Simulation summary

1. yttrium gallium telluride Y2GaTe [Cmcm, No. 63], temperature: 300: Boltzmann equation in PET-OMat, on a structure that the potential relaxed and DFT didn't (remark: without scattering by electrons or spins; metallic, and in good metals electrons carry most of the heat; the lattice part leaves out scattering by electrons, so may be too high) isotropic average of the lattice thermal conductivity κl at 300 K from MLP-based BTE calculations 7.60 W/m·K, highest principal lattice thermal conductivity at 300 K from the Peierls–Boltzmann equation with a machine-learned force field 10.11 W/m·K, Boltzmann-transport lattice thermal conductivity κl along the poorest-conducting direction at 300 K from a machine-learned force field 3.49 W/m·K, lattice thermal conductivity anisotropy ratio κ_max/κ_min at 300 K (BTE, machine-learned potential) 2.90, orientation-averaged phonon thermal conductivity at 300 K excluding phonon-isotope scattering (BTE with MLIP force constants) 7.75 W/m·K, lattice thermal conductivity κa at 300 K (Boltzmann transport, ML potential) 10.11 W/m·K